Simulation summary

HSE06 on r2SCAN geometries gives an In atom (bonded to 6 O at 2.08 to 2.36 Å) in low-density amorphous InGaZnO4 (5.53 g/cm³) (defect-free, quenched sample 8) (remark: such values missed their lab check, which had only other elements; a learned potential made the glass) a C_Q(¹¹⁵In) of -163 MHz.